Simulation summary

Within r²SCAN+rVV10, a free-standing 2D crystal of Pb₂ZnO₂Cl₂ (C2/m) (2-layer slab) is found to have an E_vac − E_CBM of 2.69 eV.
Within DFT (r2SCAN), the (101) surface of Cu4As (I4/m) (9.3 Å film) is found to have a work function φ of 4.23 eV.
Within BLYP, the point defect Lu_Ir in IrO₂ (P4₂/mnm) (1 in every 8 substituted) is found to have a density of electronic states g(E) within roughly 0.4 eV on either side of the Fermi level of 0.543 states/eV per atom.
The (010) surface of Rb2CaSn2Se4 (C2/m) (6.2 Å film) was studied in DFT (r2SCAN) (remark: doubtful: the cell's symmetry or starting geometry may have kept it from a lower structure), where its mean nearest-neighbor separation equals 2.776 Å, its film thickness measured between the outermost atomic centers equals 4.264 Å and its shortest interatomic contact equals 2.459 Å.
the MoCoNi₂Si₅ (100) surface (I4̄m2) (film thickness 3.8 Å) was studied in DFT (r2SCAN), where its surface energy per unit area equals 1.75 J m⁻².
Within EV93, the point defect Gd_Bi in tetragonal zircon BiVO₄ (1 in every 6 substituted) is found to have a net μ_spin per cell of 7.006 μ_B and a largest atomic spin magnetic moment of 6.759 μ_B.
Within rev-vdW-DF2, the point defect Y_Ca (next to 6 Ca and 8 Pd) in Ca₃LaPd₄ (P4/mmm) (1 in every 12 substituted) is found to have a density of electronic states g(E) within roughly 0.4 eV on either side of the Fermi level of 0.411 states/eV per atom.
The neutral point defect S_Sn in a sheet of NbSn₂S₆ (27-atom supercell) was studied in optB88-vdW (remark: doubtful), where its work function φ equals 5.94 eV.
Bi₆SeS₅Te₃ (Cm) was studied in optB88-vdW (remark: doubtful: it includes the strain energy of another functional's geometry), where its E_mix (ref. Bi₂Se₂Te and Bi₂S₂Te, both R3m) equals -4.001 meV per atom.
the GdCuIn (101̄0) surface (P6̄2m) (film thickness 12.8 Å) was studied in DFT (PBEsol), where its mean nearest-neighbor separation equals 2.789 Å, its film thickness measured between the outermost atomic centers equals 11.37 Å and its shortest interatomic contact equals 2.703 Å.
Within MACE-MPA-0 (machine-learned potential), PdPtSi₂ (Pmn2₁) is found to have a bulk elastic modulus of 165 GPa.
Within DFT (PBEsol), the SrAgAl₂Si (010) surface (Imm2) (film thickness 4.4 Å) is found to have a density of electronic states g(E) within roughly 0.2 eV on either side of the Fermi level of 0.269 states/eV per atom.
Within DFT (PBEsol), Mg₂AgAuO₄ (Cmmm) is found to have a ΔH_f of -1.42 eV/atom.
Ca₂SiTe₄ (Cmmm) was studied in PBEsol+D3(BJ), where its density of electronic states g(E) within roughly 0.4 eV on either side of the Fermi level equals 0.313 states/eV per atom.
Within r²SCAN+D3(BJ)-ATM, Na2CdTiO4 (I-4) is found to have an electron effective mass m* of 0.65 m₀.
the TiO₂ (001) surface (Pnma) (film thickness 4.5 Å) was studied in MACE-MPA-0 (machine-learned potential) (remark: doubtful), where its surface energy per unit area equals 0.86 J m⁻². Experiment gives TiO2 (rutile, P42/mnm) a mean surface energy of 2.2 J/m² (surface enthalpy).
Within DFT (r2SCAN), the (100) surface of NiTe (I4/m) (9.0 Å film) is found to have a density of electronic states g(E) within roughly 0.2 eV on either side of the Fermi level of 0.585 states/eV per atom.
Within hybrid DFT (HSE06), Ge substituting for As (site 1 of 3) in Ga4AlAs5 (I-4m2) (1 in 15) is found to have a calculated largest E_g near the Fermi energy of 1.392 eV and a calculated HOMO-LUMO gap of 0.000 eV. As measured, Al0.2Ga0.8As (alloy, F-43m) has a band gap of 1.76 eV (film, low temperature, -400 mV bias, photocurrent onset).
ordered ZrIrAl₁.₅Ga₀.₅ (Cm) was studied in DFT (PBEsol), where its volume per atom equals 16.7 Å³ per atom.
A neutral Te interstitial in Ge2STe (Cc) (32-atom cell, from the pure elements) was studied in DFT (LDA) (remark: doubtful: it includes the strain energy of another functional's geometry), where its energy of formation equals 1.67 eV.
TiAu (P4/mmm) was studied in DFT (r2SCAN), where its lattice parameter along the a axis equals 2.907 Å and its unit cell dimension c equals 3.958 Å.
Within DFT (r2SCAN), NaAg₃ZrSe₂S₂ (Cmm2) is found to have a transverse sound velocity v_t of the polycrystalline aggregate of 1.599 km s⁻¹ and a θ_D from elastic constants of 179.2 K.
Within r²SCAN-L, the point defect Zn_Au (next to 3 Mg and 6 Sc) in MgScAu (P6̄2m) (1 in every 9 substituted) is found to have a density of electronic states g(E) within roughly 0.4 eV on either side of the Fermi level of 0.808 states/eV per atom.
Within hybrid DFT (HSE06), the SrPtH₄ (001) surface (Immm) (film thickness 14.0 Å) is found to have a valence band maximum below the vacuum level of 6.70 eV.
Within DFT (LDA), the MnFeSn₄ (100) surface (I422) (film thickness 12.9 Å) is found to have a calculated VBM–CBM gap of 0.00 eV.
The neutral point defect Ga_Au in ZrAuGaSn (Pmmm) (32-atom cell, chemical potentials of the pure elements) was studied in optPBE-vdW (remark: doubtful: it includes the strain energy of another functional's geometry), where its energy of formation equals 0.37 eV.
Within PET-OMat-S (machine-learned potential), Ru₄Ir₄Co (I4/mmm) is found to have a modulus of rigidity (Hill average) of 198.6 GPa, a Young's modulus E in the Hill approximation of 487.2 GPa, a C11 of 591.7 GPa, a C12 of 107.1 GPa, a C13 of 198.1 GPa and a C33 of 485.1 GPa.
Within HISS, BaLa₄FeCu₄O₁₃ (P4/m) is found to have a largest atomic spin magnetic moment of 4.134 μ_B.
Within r²SCAN+D3(BJ), ordered Hf₀.₂₅Zr₀.₅Ti₀.₂₅N (C2/m) (remark: doubtful: it includes the strain energy of another functional's geometry) is found to have a ΔH_f of -1.98 eV/atom.
Within DFT (LDA), SrAg3Ga (I4mm) is found to have a calculated VBM–CBM gap of 0.00 eV.
Within DFT (r2SCAN), the AgAl₈ (100) surface (I4/mmm) (film thickness 12.8 Å) is found to have a density of electronic states g(E) within roughly 0.2 eV on either side of the Fermi level of 0.405 states/eV per atom.
the RhNi₂Te₆ (101̄0) surface (P3̄1m) (film thickness 11.6 Å) was studied in hybrid DFT (HSE06) (remark: doubtful: the cells may differ in a second way, such as a distortion that only some of them made, so their differences needn't come from the stated change), where its work function φ equals 5.07 eV.